Within optB88-vdW//r2SCAN+rVV10, the reaction O-H* + RuCp2 → O-Ru(C5H5)* + CpH (RuCp2 = bis(cyclopentadienyl)ruthenium) on OH- and H-passivated Si(100)-(2×1) with one of each on every dimer and the OH groups lined up on a single side of the row (A = 1.18 nm² per cell) (remark: r2SCAN+rVV10 missed its lab check on barriers) is found to have an activation energy from the adsorbed state of 2.05 eV and a ΔE‡ relative to the separated reactants of 1.11 eV. The reaction Ru(chd)(CO)3 → Ru(chd)(CO)2* + CO (Ru(chd)(CO)3 = tricarbonyl(1,3-cyclohexadiene)ruthenium) on disordered RuO2 layer on Ru(0001), with 3.8 OH per nm² (a model of ruthenium's native oxide) (1.57 nm² cell) was studied in optB88-vdW//r2SCAN+rVV10 (remark: r2SCAN+rVV10 missed its lab check on barriers; a lower, reacted state exists; a structure isn't fully relaxed; its electronic state is in doubt; one patch of a glass that a learned potential made; other bonds change too), where its activation energy from the adsorbed state equals 0.88 eV. The reaction [C8H18O3P]* + Ru(tmm)(CO)3 → [C8H18O3P]Ru(tmm)(CO)2* + CO (Ru(tmm)(CO)3 = tricarbonyl(trimethylenemethane)ruthenium) at a full inhibitor layer of octylphosphonic acid (bound by OctPO3H2 → PC8H18O3* + ½ H2; 5.0 per nm²), less one molecule per cell, on clean TiN(100) surface (A = 1.78 nm² per cell) was studied in optB88-vdW//r2SCAN+rVV10 (remark: not checked against measurements; from a constrained structure, not a true saddle; its electronic state is in doubt), where its activation energy from the adsorbed state equals 3.95 eV. Within r2SCAN+rVV10, the reaction Ru(dmpd)* + H2 → RuH(dmpd)* + H* (with that H on an atom that held the fragment) on amorphous WO3 with 4.1 OH per nm² (a model of tungsten's native oxide), carrying the product of O-H* + Ru(dmpd)2 → O-Ru(dmpd)* + Hdmpd (A = 1.46 nm² per cell) (remark: not checked against measurements; an unconfirmed saddle; one patch of a glass that a learned potential made; the path was followed in a higher electronic state; the precursor's own reaction is doubtful) is found to have an activation energy from the adsorbed state of 1.56 eV and a ΔE‡ relative to the separated reactants of 1.01 eV. The reaction Ru(cymene)(chd·H)* + H2 → RuH(cymene)(chd·H)* + H* (with that H on an atom that held the fragment) on amorphous SiO$_{2}$ with 4.1 OH/nm² after O-H* + Ru(cymene)(chd) → O-Ru(cymene)(chd·H)* (A = 1.45 nm² per cell) was studied in optB88-vdW//r2SCAN+rVV10 (remark: not checked against measurements; a lower path may exist; one patch of a glass that a learned potential made; the precursor's own reaction is doubtful; the slab has a lower form), where its activation energy from the adsorbed state equals 1.13 eV and its ΔE‡ relative to the separated reactants equals 0.93 eV. Within rev-vdW-DF2//r2SCAN+rVV10, the reaction [C4H9O3P]H* + MoF6 → [C4H9O3P]MoF5* + HF at a full inhibitor layer of butylphosphonic acid (bound by BuPO3H2 → PC4H10O3* + ½ H2; 5.9 per nm²) on bare Mo(110) (1.54 nm² cell) (remark: not checked against measurements; from a constrained structure, not a true saddle; its electronic state is in doubt; the adsorbed precursor is ionized, so this holds only at about one per cell) is found to have an activation energy from the adsorbed state of 4.85 eV. Within rev-vdW-DF2//r2SCAN+rVV10, the reaction N-H* + Hf(NEtMe)4 → N-Hf(NEtMe)3* + HNEtMe (Hf(NEtMe)4 = tetrakis(ethylmethylamido)hafnium) on amorphous Si3N4 with 4.3 F and 4.3 NH per nm² (1.16 nm² cell) (remark: r2SCAN+rVV10 missed its lab check on barriers; crowded by its periodic images; its edge-sharing tetrahedra may be unusually reactive; one patch of a glass that a learned potential made; the slab has a lower form) is found to have an activation energy from the adsorbed state of 0.61 eV and a ΔE‡ relative to the separated reactants of -0.49 eV. Within rev-vdW-DF2//r2SCAN+rVV10, the reaction Ge-H* + MoF6 → Ge-MoF5* + HF on Si0.5Ge0.5(100)-(2×1), with one H on each dimer atom (1.22 nm² cell) (remark: r2SCAN+rVV10 missed its lab check on barriers; a higher saddle may lie on the way; an electron probably moves on adsorption; one random arrangement of the alloy; the path was followed in a higher electronic state) is found to have an activation energy from the adsorbed state of 1.46 eV.